Crystal	Symmetry	Case	Theory	Result
Sn4Mn6LaGe2(10-11)	P6/mmm	12.2 Å film	DFT (LDA)	average DOS within approximately ±0.2 eV of the Fermi level 0.699 states/eV per atom; near-EF spin polarization -16.75 %; largest atomic spin magnetic moment 3.513 μB
Si2CGe	Fmm2	(110) surface, 9.7 Å film	TASK	electron affinity χ 4.27 eV
ScPd7Ga2	I4/mmm	(100) surface, 8.0 Å film	HISS	work function Φ 4.38 eV
AlAu2Sr2(100)	Fdd2	5.4 Å film	DFT-r2SCAN	mean nearest-neighbour distance 2.793 Å; film thickness (nucleus to nucleus) 4.720 Å; shortest nearest-neighbor distance 2.530 Å
Al2Ga2P3Sb	Pm	Ga-site B (B_Ga) (next to 3 P and 1 Sb), 1 in 8	DFT-r2SCAN	energy of substitution 1.41 eV
Fe3Ti2Zr	P4/mmm	neutral Ti vacancy (V_Ti), 54-atom cell	DFT-r2SCAN	mean outward relaxation of the nearest neighbours around the defect 0.070 Å; maximum atomic displacement in the host lattice 0.141 Å
PtSnS3Se	Cm	two-dimensional crystal, 2 layers	HISS+SOC	calculated direct gap Eg,dir 2.455 eV
Y4P3Se	I4/mmm	Bi substituting for Y (next to 5 P and 1 Se), 1 in 16	r²SCAN+SOC	energy of substitution 5.01 eV
Al5Ni2Ti	I4/mmm	-	DFT-HSE06	calculated band gap Eg 0.00 eV
Ni2YLa2B2N3(100)	I4/mmm	3.6 Å film	HISS	work function Φ 2.68 eV
D019 Ti3Sn	P63/mmc	V substituting for Sn, 1 in 6	SevenNet-l3i5 (machine-learned potential)	energy of substitution 1.47 eV
AlNiRh2(110)	Fm-3m	4.2 Å film	HISS	calculated band gap Eg 0.00 eV